Calculated properties

Formula  System  Method  O Bader charge q (ground state) [e]  Bader charge difference Δq of O (defective minus pristine crystal) [e]
alpha-quartz silicon dioxide  pair made of a Zr dopant on a Si site and a native O interstitial, charge 0, atom: O with 1 O at 1.52 Å and 1 Zr at 2.04 Å, part of the defect  DFT-r2SCAN  -0.61  1.01